Simulation summary

- single Ta dopant replacing a host atom 3.6 Å under the Cu(100) surface: rev-vdW-DF2 (remark: this method missed its lab check on pure metals) substitutional formation energy E_form (Ta supplied by solid tantalum, Cu removed to solid copper) 1.19 eV, segregation energy E_seg with respect to the same type of site at a depth of 5.4 Å (negative if this site is favoured) 0.11 eV
- alpha-CaF2, H interstitial defect, at the lowest point of the migration energy curve: PBEsol (remark: a rival form or path lies close; not checked against measurements) relaxation volume at charge -1, Fermi level at the top of the valence band 7.8 Å^3, Ω_rel for q = -1 with EF at the conduction-band minimum -3.1 Å^3